1. orthorhombic BN (Fmm2), +4.5% shear strain between [100] and [010]: non-SCC DFTB+LJ (tight binding) calculated VBM–CBM gap 3.70 eV [measured: unstrained BN (hexagonal, P63/mmc): band gap 6.4 eV (approximate)]
2. rock-salt MgSe (Fm-3m), +3% biaxial strain in the (110) plane: SCAN mean atomic volume 21.2 A^3/atom
3. monoclinic SrIn2O4 (C2): DFT (PBEsol) minimum optical phonon frequency ω_min at the Γ point (imaginary modes negative) 86.88 cm⁻¹, average ε∞ 4.566, directionally averaged long-wavelength refractive index 2.137
4. tetragonal TaP (I41md), +0.8% biaxial strain in the (001) plane: vdW-DF2 mean atomic volume 17.1 A^3/atom